Simulation summary

## amorphous InGaZnO$_4$, In atom (bonded to 5 O; to 6 O without the defect; 2.87 Å from the defect) at interstitial H (charge -1; as H on metal; nearest metals Zn at 1.7 Å, In at 1.9 Å, Zn at 2.7 Å, In at 2.9 Å and Ga at 3.3 Å)
HSE06 on r2SCAN geometries results
remark: such values missed their lab check, which had only other elements; a learned potential made the glass; usually not the lowest form at this charge; includes a lasting rearrangement of the glass
quadrupole coupling C_Q of ¹¹⁵In: 134 MHz

## amorphous indium gallium oxide with an atomic In:Ga ratio of 2:1, In atom (bonded to 4 O at 2.04 to 2.07 Å), pristine, quenched model 1
HSE06 on r2SCAN geometries results
remark: such values missed their lab check, which had only other elements; a learned potential made the glass; the sign means little, as η is near 1
quadrupole coupling C_Q of ¹¹⁵In: -113 MHz

## amorphous indium gallium oxide with an atomic In:Ga ratio of 3:1, In atom (bonded to 6 O at 2.10 to 2.31 Å), pristine, quenched model 1
DFT (r2SCAN) results
remark: such values missed their lab check, which had only other elements; a learned potential made the glass
quadrupole coupling C_Q of ¹¹⁵In: -174 MHz
field-gradient asymmetry η: 0.69

## amorphous indium gallium oxide with an atomic In:Ga ratio of 1:1, In atom (bonded to 4 O at 2.02 to 2.09 Å), pristine, quenched model 1
LAK on r2SCAN geometries results
remark: such values missed their lab check, which had only other elements; a learned potential made the glass
quadrupole coupling C_Q of ¹¹⁵In: 253 MHz

## amorphous In-Ga-Zn oxide (In:Ga:Zn = 1:1:2), In atom (bonded to 5 O; 3.82 Å from the defect) at an O vacancy holding one H (charge +1; as H on metal; the missing O was bonded to 1 In, 1 Ga and 1 Zn; nearest metals Ga at 1.6 Å, In at 2.1 Å, Zn at 2.4 Å, Zn at 3.2 Å and Zn at 3.3 Å)
LAK on r2SCAN geometries results
remark: such values missed their lab check, which had only other elements; a learned potential made the glass
quadrupole coupling C_Q of ¹¹⁵In: 206 MHz

## amorphous phase of In-Ga-Zn-O with 4:2:3 cation stoichiometry, In atom (bonded to 5 O; 3.28 Å from the defect) at an O vacancy (charge +2; the missing O was bonded to 4 In; nearest metals In at 2.3 Å, In at 2.3 Å, In at 2.6 Å, In at 2.6 Å and In at 3.3 Å)
HSE06 on r2SCAN geometries results
remark: such values missed their lab check, which had only other elements; a learned potential made the glass
quadrupole coupling C_Q of ¹¹⁵In: -116 MHz

## amorphous In-Ga-Zn oxide (In:Ga:Zn = 5:1:6), In atom (bonded to 5 O; 3.76 Å from the defect) at an O vacancy (charge 0; the missing O was bonded to 1 In and 3 Zn; nearest metals In at 1.5 Å, Zn at 1.5 Å, Zn at 2.4 Å, Zn at 2.9 Å and In at 3.5 Å)
HSE06 on r2SCAN geometries results
remark: such values missed their lab check, which had only other elements; a learned potential made the glass; it may ionize in a larger cell
quadrupole coupling C_Q of ¹¹⁵In: 81 MHz

## amorphous In-Ga-Zn oxide (In:Ga:Zn = 1:3:6), In atom (bonded to 6 O at 2.02 to 2.37 Å), defect-free, quenched sample 3
r2SCAN with semicore states results
remark: such values missed their lab check, which had only other elements; a learned potential made the glass
quadrupole coupling C_Q of ¹¹⁵In: -311 MHz

## amorphous phase of In-Ga-Zn-O with 4:1:1 cation stoichiometry, In atom (bonded to 6 O; 3.83 Å from the defect) at an O vacancy (charge 0; the missing O was bonded to 3 In and 1 Zn; nearest metals In at 1.9 Å, In at 2.0 Å, In at 2.4 Å, Zn at 2.7 Å and Ga at 3.6 Å)
LAK on r2SCAN geometries results
remark: such values missed their lab check, which had only other elements; a learned potential made the glass; it may ionize in a larger cell
quadrupole coupling C_Q of ¹¹⁵In: 181 MHz

## amorphous indium gallium oxide with an atomic In:Ga ratio of 1:2, In atom (bonded to 5 O at 2.05 to 2.28 Å), pristine, quenched model 1
LAK on r2SCAN geometries results
remark: such values missed their lab check, which had only other elements; a learned potential made the glass
quadrupole coupling C_Q of ¹¹⁵In: -203 MHz

## amorphous phase of In-Ga-Zn-O with 5:1:3 cation stoichiometry, In atom (bonded to 6 O; 3.94 Å from the defect) at an O vacancy (charge +2; the missing O was bonded to 3 In and 1 Zn; nearest metals In at 2.3 Å, In at 2.3 Å, Zn at 2.6 Å, In at 2.6 Å and In at 3.7 Å)
LAK on r2SCAN geometries results
remark: such values missed their lab check, which had only other elements; a learned potential made the glass
quadrupole coupling C_Q of ¹¹⁵In: 199 MHz

## amorphous indium zinc oxide with an atomic In:Zn ratio of 2:1, In atom (bonded to 6 O; 2.59 Å from the defect) at interstitial H (charge +1; as a hydroxyl; nearest metals In at 2.6 Å, In at 2.6 Å, Zn at 2.7 Å, Zn at 2.8 Å and Zn at 3.0 Å)
DFT (r2SCAN) results
remark: such values missed their lab check, which had only other elements; a learned potential made the glass; includes a lasting rearrangement of the glass; the sign means little, as η is near 1
quadrupole coupling C_Q of ¹¹⁵In: -155 MHz
field-gradient asymmetry η: 0.93